[PBEsol on rescaled r2SCAN geometries] Mo3Al in #223, B at a vacancy trap on the Al sublattice, B next to 12 Mo (remark: not checked against measurements): binding energy of interstitial boron to the vacancy excluding ZPE (positive for attraction) = 4.55 eV, B–vacancy binding energy (relative to interstitial B, positive for attraction, with r2SCAN ZPE correction) = 4.62 eV